When an O atom (neighbours Ga at 1.89 Å (which has 4 O), Zn at 1.92 Å (4 O), Zn at 2.12 Å (4 O), In at 2.29 Å (4 O); 3.18 Å from the defect) at an O vacancy (charge +1; the missing O was bonded to 2 In and 1 Zn; nearest metals Zn at 1.9 Å, In at 2.2 Å, In at 2.5 Å, Zn at 2.8 Å and Zn at 3.1 Å) in amorphous InGaZnO4 (cooled at 270 K/ps) is calculated with HSE06 on r2SCAN geometries (remark: a learned potential made the glass; this form is never the stable one in HSE06), the s-orbital spin population in the atom's PAW sphere is 0.010 electrons and the spin-up minus spin-down p occupancy of the atom's PAW sphere is 0.063 electrons.